Simulation summary

We ran r2SCAN on YMnCo (Imma) and found that its field gradient Vzz (Co) is -3.44 ×10²¹ V/m², its field gradient's asymmetry (Co) is 0.46, its quadrupole coupling size (Co) is 35.0 MHz and its highest NQR line (Co) is 7.33 MHz.